Calculated properties

Formula & Symmetry & System & Method & Remark & Result \\
\hline
AgCu2Al & R3m & at 6 GPa & PBEsol & - & volume 12.9 Å³ per atom \\
ordered Ga$_{0.5}$Al$_{0.5}$P$_{0.5}$As$_{0.5}$ & Pmm2, orthorhombic & [010] axis strained by -2.4%, remaining dimensions unchanged & PBEsol & doubtful & mean electronic relative permittivity 10.27; long-wavelength refractive index (mean over directions) 3.205 \\
AuBe & R-3m & - & PBEsol+SOC & - & density of states within about 0.2 eV of the Fermi level 0.324 states/eV per atom; energy relative to the P213 structure 247.9 meV/atom \\
Ag$_{17}$La$_2$ & R$\bar{3}$m, rhombohedral & fixed La$_2$Zn$_{17}$ cell & PBEsol & - & density of states within about 0.4 eV of the Fermi level 0.432 states/eV per atom \\
ordered Hf$_{0.25}$Ti$_{0.75}$O$_2$ & C2/m, monoclinic & [001]–[010] shear strain: +2.4% & PBE & doubtful & mean electron effective mass 0.97 electron masses \\
YCu2PS2 & I4/mmm & - & rSCAN & - & density of states within about 0.2 eV of the Fermi level 0.842 states/eV per atom \\
In$_8$AgCuMn$_2$ & P422, tetragonal & - & PBE & - & formation energy 0.05 eV per atom \\
CuNbO3 & R-3 & - & SevenNet-0 (machine-learned potential) & - & lowest optical phonon at the zone centre (negative if imaginary) 73.08 cm⁻¹ \\
TaBiCa$_3$O$_7$ & I4mm, tetragonal & - & rSCAN & doubtful: it includes the strain energy of another functional's geometry & formation energy -2.59 eV per atom \\
tetragonal TiSnO$_3$ & P4mm, tetragonal & - & r²SCAN & doubtful & mean electron effective mass 1.08 electron masses \\
ordered MoSe$_{0.25}$S$_{1.75}$ & Cm, monoclinic & ε$_{biax}$ = +0.75% in the (001) plane & GFN1-xTB (tight binding) & doubtful: it relaxed to a cell whose proportions differ from the given one's by over 8% & volume 18.4 Å³ per atom \\
zirconium germanate & Pmn2$_1$, orthorhombic & ε$_{biax}$ = +3% in the (100) plane & r²SCAN & - & hole mass (harmonic mean over directions) 1.997 m_e; energy relative to the unstrained cell 21.28 meV/atom; mean in-plane stress, positive in tension 10.09 GPa \\
Mo$_2$W$_2$Nb & Cm, monoclinic & - & PBE & - & volume 16.3 Å³ per atom \\
TaSbS$_5$ & Pm, monoclinic & - & PBE & doubtful & hole mass (harmonic mean over directions) 1.606 m_e \\
Mg$_2$SnCdO$_4$ & Imm2, orthorhombic & - & PBEsol & - & formation energy -1.69 eV per atom \\
Cu$_3$Ni$_2$ & C2/m, monoclinic & ε$_{biax}$ = -2.4% in the (001) plane & PBE & - & longest distance from Cu to its first shell of neighbours 2.601 Å; strain normal to the (001) plane 2.693 % \\